compound & system & theory & remark & result \\
\hline
amorphous In2O3 & O atom (bonded to 3 In; 2.86 Å from the defect) at interstitial H (charge -1; as H on metal; nearest metals In at 1.9 Å, In at 1.9 Å, In at 2.6 Å, In at 2.6 Å and In at 3.8 Å) & r2SCAN & such values missed their lab check; a learned potential made the glass; usually not the lowest form at this charge & ¹⁷O QCC (C_Q) 5.09 MHz; EFG asymmetry parameter η 0.16 \\
amorphous In-Ga-Zn oxide (In:Ga:Zn = 1:3:2) & O atom (bonded to 1 In and 2 Ga; 3.79 Å from the defect) at an O vacancy holding one H (charge -1; as H on metal; the missing O was bonded to 3 Ga; nearest metals Ga at 1.6 Å, Ga at 1.8 Å, Ga at 2.1 Å, Ga at 3.4 Å and Ga at 3.6 Å) & HSE06 on r²SCAN geometries & such values missed their lab check; a learned potential made the glass; metals trap two of the electrons, and in HSE06 such forms are almost never as stable as charge +1 & ¹⁷O QCC (C_Q) -3.62 MHz \\